First-principles data

Q: What does DFT (PBEsol) give for a (100)-oriented MnO4Ti surface in I-4m2 (3.7 Å film)?
A: The ionization potential is 6.3 eV.

Q: What does DFT (r2SCAN) give for CdMg2Se2Te in Cmc2_1?
A: The conduction-band effective mass is 0.19 m_e.

Q: What does DFT (PBEsol) give for a (101)-oriented Gd2O2Te surface in I4/mmm (3.7 Å film)?
A: The surface formation energy is 0.8 J/m2.

Task: estimate the DFT (PBEsol) result for a Ti-for-Pb substitution (TiPb) in rock-salt PbSe (1 in 16) (remark: doubtful: the moment doesn't fit the electron count, so bands are partly filled on this k-mesh).
Answer: net spin magnetization integrated over the cell 1 μ_B and maximum atom-resolved spin moment 0.929 μ_B